Computed values

HfTi3C2N2 (Pmmm), -0.5% biaxial strain in the (001) plane | GFN1-xTB (tight binding) | energy relative to the unstrained cell: 0.478 meV/atom | mean in-plane stress, positive in tension: -2.139 GPa
La3SnN2 (I4/mmm) | AM05 | volume: 24 Å³ per atom
rhombohedral Sc3In3TiSe8 (R-3m, rhombohedral) | r2SCAN | elastic constant C44: 23.61 GPa | Poisson's ratio (Hill average): 0.217 | longitudinal speed of sound in a polycrystal: 3.830 km/s | transverse speed of sound in a polycrystal: 2.302 km/s | elastic Debye temperature: 255.9 K
tetragonal LiMgPdSn (P4/nmm, tetragonal) | rev-vdW-DF2 | density of states within about 0.4 eV of the Fermi level: 0.285 states/eV per atom
monoclinic Ag4Zn2Sn2SOTe6 (Cm, monoclinic) | r2SCAN | formation energy: -0.3 eV per atom
trigonal Nb4Mo3Ir2 (P-3m1, trigonal) | PET-OMat-S (machine-learned potential) | shear modulus (Hill average): 78.81 GPa | Young's modulus (Hill average): 212.1 GPa | elastic constant C11: 333.6 GPa | elastic constant C12: 180.2 GPa | elastic constant C13: 176.0 GPa | elastic constant C33: 331.2 GPa
hexagonal Kr (P6_3/mmc, hexagonal), +1% uniaxial strain along [1-100] | LDA (remark: without LO-TO splitting) | highest zone-center phonon: 65 cm⁻¹
Sr2TaO4 (I4/mmm) | HSE06 | density of states within about 0.2 eV of the Fermi level: 0.254 states/eV per atom
monoclinic Ba2Ca2Zn2AsPBi2 (Cm, monoclinic), at 4.5 GPa | HSE06 | calculated smallest direct gap: 0.887 eV
monoclinic SrLi2Y3S6 (C2/m, monoclinic) | vdW-DF-cx | calculated band gap: 0.0 eV
rhombohedral Ag6Cu (R-3, rhombohedral) | PET-MAD-S 1.6 (machine-learned potential) | formation energy: 0.1 eV per atom
triclinic C18H12N4 (P-1, triclinic), +3% biaxial strain in the (001) plane | HSE06+D3 | longest distance from H to its first shell of neighbours: 1.094 Å